PBEsol run on MgCd4O5 (space group I-4) finished: bulk modulus = 108 GPa
r2SCAN+D3(BJ)-ATM run on delafossite copper gallium oxide (space group R-3m) finished: formation energy = -1.52 eV/atom
r2SCAN+D4 run on (110) F4 O2 Rb2 Te1 surface (space group C2/m), 15.6 Å thick finished: computed smallest direct gap = 3.939 eV
HSE06 run on (11-20) Ge3 Se2 Sn2 Te3 surface (space group R3m), 4.2 Å thick finished: computed smallest direct gap = 1.416 eV
PBEsol run on Ag4 La1 Mg5 (space group P4/mmm) (remark: without LO-TO splitting) finished: highest zone-center phonon = 243 cm-1
rVV10 run on Bi2 Cl1 I1 Se2 (space group P3m1), Ge atom occupying a Bi lattice site (GeBi) (6-fold site), on 1 of 8 sublattice sites (remark: doubtful: the moment doesn't fit the electron count, so bands are partly filled on this k-mesh) finished: net spin moment of the cell = 0.896 μB, largest spin moment on one atom = 0.142 μB
r2SCAN run on Ca4 N2 Pd1 (space group Cmcm), Sr atom occupying a Ca lattice site (SrCa) (4-fold site), on 1 of 16 sublattice sites finished: computed widest gap near the Fermi level = 0.809 eV, computed gap between filled and empty levels = 0.809 eV
PBEsol run on F1 H11 La4 (space group Cm) finished: electron effective mass = 0.93 m_e
MS1 run on YAu2Ga2 (space group P4/nmm), (100) surface, 6.4 Å film finished: work function = 4.29 eV
HSE06+D3(BJ) run on Hf2 Se8 Sn1 Zr1 (space group P3m1), Br atom occupying a Se lattice site (BrSe) (site 3 of 8), on 1 of 24 sublattice sites finished: computed gap between filled and empty levels = 0.000 eV
PBEsol+DMFT run on (110) Co1 Pd3 surface (space group P4/mmm), 5.7 Å thick finished: largest lasting moment of a d shell in the paramagnet = 1.939 μB, largest instantaneous moment of a d shell = 2.033 μB
r2SCAN+SOC run on Ru1 V7 (space group I4/mmm) finished: density of states within about 0.2 eV of the Fermi level = 1.094 states/eV per atom
r2SCAN run on Al5 Co6 Fe1 (space group C2/m) finished: lattice constant a = 4.002 Å, lattice constant b = 12.04 Å, lattice constant c = 5.639 Å
vdW-DF run on Hf1 In2 O5, film with its surfaces parallel to the (001) planes, about 11 Å thick, orientation given in the ordered crystal's axes, with vanadium in place of the outermost indium finished: largest spin moment on one atom = 1.904 μB
r2SCAN run on Fe3 Mn1 Se4 (space group P-42m), As atom occupying a Se lattice site (AsSe), on 1 of 16 sublattice sites (remark: doubtful: it includes the strain energy of another functional's geometry) finished: substitution energy = 0.74 eV
LDA run on O5 Y2 Zr1 (space group C2/c), N atom occupying an O lattice site (NO) (site 3 of 3), on 1 of 20 sublattice sites finished: computed gap between filled and empty levels = 0.562 eV
HSE06 run on Rb1 S2 Sb1 (space group P-1), As atom occupying a S lattice site (AsS) (site 4 of 4), on 1 of 16 sublattice sites finished: computed widest gap near the Fermi level = 1.178 eV, computed gap between filled and empty levels = 1.178 eV, net spin moment of the cell = 1 μB
HSE06 run on lanthanum phosphate (space group P21/c) finished: computed widest gap near the Fermi level = 7.486 eV, computed gap between filled and empty levels = 7.486 eV [observed: band gap = 8.7 eV]
r2SCAN run on pyrite-type PbO2 (space group Pa-3), Ni substituting for Pb, 1 in 8 finished: lattice constant a = 5.276 Å, mean distance from the doped site to its 6 nearest neighbours = 1.944 Å, change in volume per atom = -4.999 %
HSEsol run on (101) Nb4 Si3 Ta1 surface (space group I4/mcm), 9.0 Å thick finished: density of states within about 0.2 eV of the Fermi level = 0.398 states/eV per atom
r2SCAN run on Ca4 Mg1 Te5 (space group R-3m) finished: electron effective mass = 0.40 m_e
r2SCAN run on Sb3 Si1 Ti2 (space group P-4m2), Bi atom occupying a Sb lattice site (BiSb) (9-fold site), on 1 of 12 sublattice sites finished: substitution energy = 0.50 eV
PBEsol run on Ti2CGe MAX phase, neutral C vacancy (VC), 32-site supercell finished: density of states within about 0.4 eV of the Fermi level = 0.493 states/eV per atom
r2SCAN run on Au3 Ba2 (space group R-3m) finished: formation energy = -0.79 eV/atom